DFT results

Formula & Case & Theory & Remark & Result \\
\hline
intermediate in the aqueous cleavage of the Si-H bond of Si(OSiH3)(SiH3)2-H (a cluster model of silicon's native oxide) by F⁻ & 3 further explicit waters, etchant at 1 mol/L, associative path; at this point: adduct & ωB97M-V/SMD//B3LYP-D4 & - & Wiberg bond order (WBO) of the silicon–hydrogen bond to the leaving group 0.92; IAO partial charge of the central Si 0.69 e; IAO charge on the leaving H -0.14 e; WBI(Si–F, new bond) 0.14 \\
N_O defect in melt-quenched amorphous InGaZnO$_4$ (quench rate: 3 K/ps) & on O site, pre-defect bond distances 1.98 Å to Zn and 2.15/2.17/2.19 Å to In & HSE06 hybrid DFT & a learned potential made the glass; not checked against measurements, and a related check on crystals missed; a single hole may be bound too weakly; one site in one model & (0/+) level's depth below the conduction band minimum 0.95 eV; (-/0) level's depth below the conduction band minimum 0.98 eV; (0/+) level relative to the valence band maximum 1.69 eV; (-/0) level relative to the valence band maximum 1.66 eV \\
breaking of the In–As bond in the InAs model compound In(OH)$_2$(H$_2$O)-AsH$_2$ by ethanoic acid under aqueous conditions & 3 additional explicit water molecules, 1 M etchant, pathway in which the metal first binds the incoming group & r²SCAN-D4/SMD//B3LYP-D4 & this method missed its lab check; includes the metal's uptake of water; the metal may hold too few waters & IM3 free energy (ΔG) measured from the separate reactants at 25 °C with a new group other than water attached to the metal before bond cleavage -1.4 kJ mol⁻¹; free energy of the product complex with respect to the isolated reactants at 25 °C -7.7 kJ mol⁻¹ \\
the CsCl-type RhAl(110) / 8 N atoms per nm² / CsCl-type RhAl(110) junction & listed from the bottom up, close-packed rows parallel & r2SCAN meta-GGA & an idealized interface & average Bader charge of N atoms in the interlayer -2.00 e; shortest N-Al contact 2.05 Å; shortest N-Rh contact 2.15 Å \\